## K2 Mo1 O2 S2 in C2/c, (001) facet, 8.2 Å film
DFT (PBEsol) results
theoretical band gap Eg: 2.42 eV

## PbSn2Te3 in Immm, (010) surface, 15.9 Å film
DFT (r2SCAN) results
theoretical band gap Eg: 0.63 eV

## calcium copper platinum germanide (CaCuPtGe2) in I-4m2, (100) facet, 6.3 Å film
r2SCAN+SOC results
theoretical band gap Eg: 0.00 eV

## yttrium bismuth selenide (Y5Bi4Se) in I4/m
hybrid DFT (HSE06) results
theoretical band gap Eg: 0.00 eV